{"formula": "a Ga vacancy near the interface of HfO2 on GaN(0001)", "case": "3.5 Å into the GaN from interface 1, the Ga face, (0001), of GaN against HfO2, at a site bonded to 4 N", "xc": "HSE", "remark": "one site in one model", "total spin magnetic moment (q = -2) [μ_B]": 1, "d_min(N–N) across the vacancy, q = -2 [angstrom]": 3.38, "largest Hirshfeld atomic magnetic moment, on N, in charge state -2 [μ_B]": 0.74}